Simulation summary

Within r2SCAN+U, Au2GaNiO6 (C2/c) is found to have an atomic volume of 11 Å³ per atom.
Ba4Rh2AuZn (P-6m2) was studied in r2SCAN+rVV10, where its atomic volume equals 37 Å³ per atom.